DFT results

PBE predicts that GeSi3O8 (space group C2/m, #12) (-0.5% biaxial strain in the (100) plane) has an average electron effective mass of 0.42 m_e.
PBE predicts that Sc5InN6 (space group P2/m, #10) (+2% uniaxial strain along [010]) has an average electron effective mass of 0.30 m_e.
r2SCAN+D3(BJ) predicts that W2Mo2S3Se5 (space group Cm) (remark: doubtful) has an average electron effective mass of 0.60 m_e.
PBE predicts that LaGd3O6 (space group Pm) (remark: doubtful) has an average electron effective mass of 5.49 m_e.
r²SCAN predicts that InF3 (space group Pm-3m, #221) (-2.4% biaxial strain in the (001) plane) has an average electron effective mass of 0.44 m_e.
AM05 gives HfO2 (space group P42/nmc, #137) (+4.5% biaxial strain in the (001) plane, other dimensions held) an average electron effective mass of 0.71 m_e.
PBE predicts that ScAlO3 (space group R3c, #161) (remark: doubtful) has an average electron effective mass of 2.80 m_e.
MS2 predicts that K4CdP2 (space group R-3m, #166) (+1.6% uniaxial strain along [11-20]) has an average electron effective mass of 0.29 m_e.
GLLB-SC gives InB2N3 (space group Fmm2, #42) an average electron effective mass of 0.66 m_e.
WC gives HfZr2GeO8 (space group Cm, #8) (remark: doubtful) an average electron effective mass of 1.07 m_e.
PBEsol+D3 gives α-BeCl2 (space group Ibam) (+3.6% biaxial strain in the (001) plane) an average electron effective mass of 0.37 m_e.
AM05 predicts that CsLaMoO5 (space group P4/nmm, #129) (remark: doubtful) has an average electron effective mass of 8.96 m_e.
PBE predicts that a two-dimensional structure of CdZnF4 has an average electron effective mass of 0.56 m_e.
PBE predicts that Cd2SeS (space group P-4m2, #115) (+2% uniaxial strain along [100], other dimensions held) has an average electron effective mass of 0.09 m_e.
BLYP gives hexagonal BN (-1% biaxial strain in the (0001) plane) an average electron effective mass of 0.53 m_e.
r²SCAN gives MgGe2TeO6 (space group Fm-3m) an average electron effective mass of 0.34 m_e.